First-principles data

Task: estimate the r2SCAN on r2SCAN+rVV10 geometries result for the adsorbed product of the step O-MoCl4* + H2S → O-MoCl3(SH)* + HCl (earlier: MoCl5 binds at O-H and loses Cl as HCl) on α-cristobalite SiO2(101) with 4.9 single silanols per nm² (coverage 0.61 per nm²) (remark: the product may have lower forms).
Answer: adsorbate-induced vacuum level shift relative to the adsorbate-free surface -0.02 eV